Calculated properties

Sn(OtBu)4 adsorbed on hydroxylated α-Al2O3(0001), with 15.3 bridging OH per nm², coverage 0.73 per nm², intact / RPBE-D3//r²SCAN+rVV10 (remark: not checked against measurements) / adsorption energy (negative if bound): -1.06 eV
beta-N4Si3, H at an interstitial site neighboring substitutional C on the Si site, spin magnetic moments of 0 and 1 μB in charge states -1 and -2, respectively / HSE06 hybrid DFT (remark: it has rearranged away from the named sites; one charge is never the lowest (negative U); one vibration describes it poorly; from an extrapolated curve; such barriers missed their lab check, and real ones can be far lower) / classical capture barrier from the configuration-coordinate curves (electron capture at charge -1): 0.43 eV / Marcus capture barrier (electron capture at charge -1): 0.19 eV / Marcus capture barrier (hole capture at charge -2): 0.87 eV
aqueous conversion of [Ga(C2H7NO)(H2O)4]³⁺ (octahedral, singlet, ligand bound by 1 alcohol OH and 1 amine N, protonated at coordinated alcohol O) to [Ga(C2H8NO)(OH)(H2O)4]³⁺ (octahedral, singlet, ligand bound by 1 alcohol OH, protonated at amine N and coordinated alcohol O), balanced by liquid water; ligand, in any protonation state: ethanolamine / ωB97M-V/SMD//B3LYP-D4 with 12 explicit outer waters and a learned potential's vibrations (remark: not checked against measurements; unsure by about 10 kJ/mol) / standard Gibbs energy change at 25 °C: 24.0 kJ/mol
NiSi in Pnma, MnP structure with b < a < c, sheared on the (010) plane in the [100] direction, remaining stresses relaxed to zero / r2SCAN meta-GGA / shortest Ni-Si distance (among the unstrained crystal's neighbours, at the highest stress): 2.25 Å / longest Ni-Si distance (among the unstrained crystal's neighbours, at the highest stress): 2.72 Å / shortest Si-Si distance (among the unstrained crystal's neighbours, at the highest stress): 2.53 Å / longest Si-Si distance (among the unstrained crystal's neighbours, at the highest stress): 2.79 Å / shortest Ni-Ni distance (among the unstrained crystal's neighbours, at the highest stress): 2.62 Å / longest Ni-Ni distance (among the unstrained crystal's neighbours, at the highest stress): 2.73 Å
Mo(110) (clean surface), O atom (bonded to H and C, and to Mo of the surface) of intact adsorbed HCOOH, adsorption density 0.89 nm⁻² / r²SCAN ΔSCF on r²SCAN+rVV10 geometries / core-level O 1s binding energy (from the Fermi level, calibrated to one measured line): 533.18 eV
dissociative attachment (e + BeBr → Be + Br⁻, gas phase) / r²SCAN-D4//ωB97X-D3(BJ) (remark: not checked against measurements) / thermochemical threshold energy at 0 K: 0.29 eV
gaseous OsO2F2⁻, doublet, anion of: difluorodioxoosmium / ωB97X-D3(BJ) / Os-O distance (center to ligand): 1.696 Å / Os-F distance (center to ligand): 1.960 Å / F-Os-F angle: 77 degrees / smallest F-Os-O angle: 87 degrees / largest F-Os-O angle: 164 degrees / O-Os-O angle: 110 degrees
loss of one H atom from adsorbed CH2CHC(CCH)CHC to the Ru(10-15) surface, leaving CHCHC(CCH)CHC* and H* / rev-vdW-DF2 (remark: not checked against measurements) / reaction energy (each species adsorbed separately): -0.05 eV
4H-CSi in P6_3mc, Ti at an interstitial site, 4H polytype, charge +3, spin 1/2, about Cs symmetry, nucleus: Ti with 6 C at 1.96 to 2.42 Å and 6 Si at 2.23 to 2.54 Å, part of the defect and with the most spin / PBEsol on HSE06 geometries (remark: not checked against measurements; a mean over unlike nuclei or directions) / quadrupole coupling eQVzz/h of ⁴⁷Ti: 34.0 MHz
diamond cubic Si in Fd-3m, Li substitutional / DD-RSH-CAM / highest stable charge: 1 e
first transition state in the aqueous cleavage of the Si-N bond of Si(OSi(OH)3)(OH)2-NHSiH3 (a cluster model of nitride with silica on it) by H3PO4, 3 further explicit waters, etchant at 1 mol/L, associative path; at this point: Si-O forms / B3LYP-D4/C-PCM / Si-N distance (bond to the leaving group): 1.843 Å / magnitude of the imaginary frequency: 44 cm-1 / Si-O distance (forming bond): 2.757 Å / angle between the forming bond and the bond to the leaving group: 171 degrees
gas-phase reaction GaCl2(OPh) → GaCl2 + OPh / ωB97M-V//PBE0-D3(BJ) (remark: not checked against measurements) / bond dissociation enthalpy at 298 K: 282.4 kJ/mol / Gibbs energy of reaction at 298 K and 1 bar: 230 kJ/mol / Gibbs energy of reaction at 500 K and 1 bar: 192 kJ/mol / Gibbs energy of reaction at 700 K and 1 bar: 154 kJ/mol
rearranged form of amorphous SiO2 with F, one impact of a neutral 50 eV Ar atom, incident along the normal, aimed at a point 0.1 Å from the middle of the widest gap between the top atoms, on a line that passes 1.84 Å from F 0.5 Å below the top and 1.56 Å from O 1.2 Å below the top, slab at 0 K / RPBE on r²SCAN geometries (remark: not checked against measurements; a longer run might end differently; one trajectory, not a mean; a learned potential made the glass) / lasting energy change (of the relaxed slab holding the Ar and whatever left it, at rest, over the untouched slab and the free projectile): 4.33 eV
monolayer h-BN, reaction HfCl4 → HfCl3* + Cl* (dissociative adsorption), simulation cell of area 1.35 nm² / rev-vdW-DF2//r²SCAN+rVV10 (remark: not checked against measurements) / adsorption energy before reaction (negative if bound): -0.40 eV / reaction energy (from the separated reactants to the product): 2.00 eV
Cu in Fm-3m, Sc_Cu at the (111) CTB / r2SCAN meta-GGA (remark: not checked against measurements) / segregation energy (on the site nearest the fault plane, negative if bound): -0.013 eV / segregation energy (on the lowest site near the fault, negative if bound): -0.021 eV
InGaZnO4 in the amorphous state, Zn atom (bonded to 6 O; 3.34 Å from the defect) at an O vacancy (charge +2; the missing O was bonded to 2 In and 2 Ga; nearest metals Ga at 2.2 Å, In at 2.3 Å, Ga at 2.3 Å, In at 2.7 Å and Zn at 3.0 Å) / HSE06 on r²SCAN geometries (remark: such values missed their lab check; a learned potential made the glass; includes a lasting rearrangement of the glass) / quadrupole coupling C_Q of ⁶⁷Zn: -12.8 MHz